Computed values

When As2Ni2Sr in I4/mmm is calculated with r2SCAN meta-GGA, the nearest-neighbour Ni–As distance is 2.34 Å and the nearest-neighbour Sr–As distance is 3.30 Å.
We ran r2SCAN+rVV10 on Ni2PTe2 in P63/mmc and found that its Ni–Ni nearest-neighbor distance is 2.36 Å, its nearest-neighbour Ni–P distance is 2.37 Å and its nearest-neighbour Ni–Te distance is 2.53 Å.
We ran r2SCAN+rVV10 on NiTeZn in R3m and found that its nearest-neighbour Zn–Ni distance is 2.38 Å and its nearest-neighbour Ni–Te distance is 2.50 Å.
We ran r2SCAN+rVV10 on CdTe2Zn in Cm and found that its nearest-neighbour Zn–Te distance is 2.63 Å and its nearest-neighbour Cd–Te distance is 2.80 Å.
We ran r2SCAN+rVV10 on C18H4CuF10N2O4 in P-1 and found that its nearest-neighbour C–H distance is 1.08 Å, its nearest-neighbour C–O distance is 1.23 Å, its nearest-neighbour C–F distance is 1.32 Å, its nearest-neighbour C–N distance is 1.33 Å, its C–C nearest-neighbor distance is 1.38 Å and its nearest-neighbour Cu–O distance is 1.96 Å.
When Pd2Te3 in P-3m1 is calculated with r2SCAN+rVV10, the nearest-neighbour Pd–Te distance is 2.72 Å.
When Sr4Nb2O9 in C2/c is calculated with r2SCAN meta-GGA, the nearest-neighbour Nb–O distance is 1.86 Å and the nearest-neighbour Sr–O distance is 2.36 Å.
We ran r2SCAN meta-GGA on spinel zinc aluminum selenide and found that its nearest-neighbour Zn–Se distance is 2.46 Å and its nearest-neighbour Al–Se distance is 2.56 Å.
When Hf2Cr2C3 in C2/m is calculated with r2SCAN meta-GGA, the nearest-neighbour Cr–C distance is 1.97 Å and the nearest-neighbour Hf–C distance is 2.25 Å.
When BaMoO8P2 in P-1 is calculated with r2SCAN+U, the nearest-neighbour P–O distance is 1.51 Å, the nearest-neighbour Mo–O distance is 1.97 Å and the nearest-neighbour Ba–O distance is 2.79 Å.
When GeMnTe4 in P2/m is calculated with r2SCAN+rVV10, the nearest-neighbour Mn–Te distance is 2.69 Å and the nearest-neighbour Ge–Te distance is 2.80 Å.
When A-site-ordered perovskite Cu3Mn4O12Y in Im-3 is calculated with r2SCAN+U, the nearest-neighbour Mn–O distance is 1.92 Å, the nearest-neighbour Cu–O distance is 1.95 Å and the nearest-neighbour Y–O distance is 2.52 Å.